Simulation summary

HgCd3Se4 (Pmn21, No. 31) by r2SCAN+rVV10 => number of 5d electrons per mercury atom in filled states 10, occupied Hg 5d band center relative to the valence band maximum -6.29 eV, number of 4d electrons per cadmium atom in filled states 10, occupied Cd 4d band center relative to the valence band maximum -7.98 eV, number of 4p electrons per selenium atom in filled states 5.1, occupied Se 4p band center relative to the valence band maximum -2.12 eV
CdCr2(P2O7)2 (P-1, No. 2) by r2SCAN+U => average QTAIM atomic volume of Cd 16.3 Å^3, average QTAIM atomic volume of Cr 7.6 Å^3, average QTAIM atomic volume of P 2.7 Å^3, average QTAIM atomic volume of O 14.3 Å^3